First-principles data

At the revTPSS level, CaGe (space group Cmcm) shows a magnetization M of 0.00 μB per atom.
At the r2SCAN level, a (211)-oriented ReTi2B2 surface (space group P4/mbm) shows a specific surface energy of 3.47 J m-2.